Simulation summary

r2SCAN meta-GGA predicts that RuNb2O5 (Cmcm) has an energy of formation of -2.00 eV per atom. r2SCAN meta-GGA predicts that orthorhombic WO2 (Pnma) has a density of 11.00 g/cm³ and a cohesive energy of 6.65 eV/atom. When WO2 (monoclinic, P21/c) is measured, the density is 10.8 g/cm³ (298 K) and the cohesive energy is 6.6854 eV per atom (0 K).